DFT results

ZrAl8C7 (R-3m) by r²SCAN (remark: may be too low, without LO-TO splitting) → max. phonon frequency 877 1/cm
MnTeO$_{3}$ (Pnma) by r²SCAN+U → max. phonon frequency 726 1/cm, maximum longitudinal phonon frequency at the Gamma point 726 1/cm, phonon band centre 305 1/cm, Debye temperature from the mean phonon frequency 585 K, largest phonon band gap 143 1/cm, zero-point vibrational energy 56.7 meV/atom
Cu2HgSiS4 (Pmn21) by r²SCAN → max. phonon frequency 531 1/cm, maximum longitudinal phonon frequency at the Gamma point 531 1/cm, phonon band centre 219 1/cm, Debye temperature from the mean phonon frequency 420 K, largest phonon band gap 97 1/cm, zero-point vibrational energy 40.7 meV/atom
CsReF$_{8}$ (P4/nmm) by r²SCAN → max. phonon frequency 682 1/cm, phonon band centre 310 1/cm, Debye temperature from the mean phonon frequency 594 K, largest phonon band gap 151 1/cm, zero-point vibrational energy 57.6 meV/atom, specific isochoric heat capacity c$_{v}$ at T = 298 K 0.419 J g⁻¹ K⁻¹